DFT results

An Al atom occupying a Hf lattice site (Al<sub>Hf</sub>) in o-HfO<sub>2</sub> [Pca2<sub>1</sub>] (charge +1, spin 1, about C1 symmetry, nucleus: O with 3 Hf at 2.04 to 2.12 Å, 2.65 Å from the atom with the most spin) was studied in r2SCAN on HSE06 geometries (remark: a lower, rearranged state exists; the electron may be partly the host's own; in a test radical the isotropic part was over 25% off the all-electron value), where its isotropic ¹⁷O hyperfine coupling a equals -3.04 MHz and its axial ¹⁷O hyperfine coupling b (A∥ = a + 2b) equals -4.22 MHz.
Within r2SCAN on HSE06 geometries, Sn on Si's site in alpha-quartz SiO2 [P3221] (charge -1, spin 1/2, about C1 symmetry, nucleus: O with 2 Si at 1.60 to 1.64 Å, 3.31 Å from the atom with the most spin) (remark: a lower, rearranged state exists; in a test radical the isotropic part was over 25% off the all-electron value) is found to have an isotropic ¹⁷O hyperfine coupling a of -18.2 MHz and an axial ¹⁷O hyperfine coupling b (A∥ = a + 2b) of -1.49 MHz.
A C atom occupying an O lattice site (C<sub>O</sub>) in α-Al<sub>2</sub>O<sub>3</sub> (charge +1, spin 1/2, about C1 symmetry, nucleus: O with 4 Al at 1.83 to 1.99 Å, 2.51 Å from the atom with the most spin) was studied in HSE06 hybrid DFT (remark: this charge is never the stable one), where its isotropic ¹⁷O hyperfine coupling a equals -22.1 MHz, its axial ¹⁷O hyperfine coupling b (A∥ = a + 2b) equals -10.0 MHz, its quadrupole coupling eQVzz/h of ¹⁷O equals 2.50 MHz, its field-gradient asymmetry η equals 0.26, its net spin on the atom (in its Voronoi cell) equals 0.058 electrons and its net s spin on the atom (in its PAW sphere) equals 0.003 electrons.